Computed values

When substitutional Fe on the Ga site adjacent to substitutional Sc on the Ga site (Fe_Ga–Sc_Ga) in wurtzite GaN (charge +1, spin 2, about C1 symmetry, nucleus: Ga with 4 N at 1.92 to 1.98 Å, 3.23 Å from the atom with the most spin) is calculated with PBEsol on HSE06 geometries (remark: the isotropic part lacks core polarization), the ⁶⁹Ga isotropic hyperfine coupling is 16.1 MHz and the Ga-69 dipolar hyperfine constant A_dip (A∥ = A_iso + 2A_dip) is 2.29 MHz.